{"formula": "shandite-type Rh3Tl2S2", "xc": "r2SCAN", "total magnetic moment per atom [μB per atom]": 0.00}